| compound | symmetry | system | method | computed smallest direct gap [eV] | 50th-percentile optical transition energy [eV] |
|---|---|---|---|---|---|
| NaCuSe | Cmme | -1% biaxial strain in the (001) plane | HSE06 | 3.215 | 6.063 |